First-principles data

Within HSE, cesium rubidium silver arsenide (CsRbAgAs) (P21/m, No. 11) is found to have a ρ_calc of 4.654 g/cc, an avg. NN distance r_NN of 3.101 Å, a cell length a of 6.675 Å, a cell parameter along the b axis of 6.404 Å, a length of lattice vector c of 6.978 Å and a cell angle beta (conventional cell) of 106.3 deg.